Calculated properties

| Crystal | System | Functional | Remark | Minimum in-plane principal strain applied to the electrode to match the film (positive for tension) [%] | First principal strain ε_1 of the electrode lattice-matched to the film (tension positive) [%] |
|---|---|---|---|---|---|
| SrRuO3/t-BaTiO3 (P4mm)/SrRuO3 (001) junction with RuO2-terminated electrodes at zero bias (short circuit) | 21 cation planes thick, ending in BaO, cubic perovskite SrRuO3 strained to fit the film, abrupt single-domain model | r2SCAN+rVV10 | not checked against measurements | 1.2 | 1.2 |
| orthorhombic (Pca2_1) HfO2(001) ferroelectric capacitor with N-terminated MoN(0001) electrodes at zero bias | 8 cation planes thick, NiAs-type MoN strained to fit the film, abrupt single-domain model, polarization counted from cubic fluorite | r2SCAN+rVV10 | not checked against measurements | 5.4 | 5.7 |